DFT results

Zr$_{5}$Ru$_{3}$ (#123) was studied in DFT (r2SCAN), where its nearest-neighbour Zr–Ru distance equals 2.83 angstrom.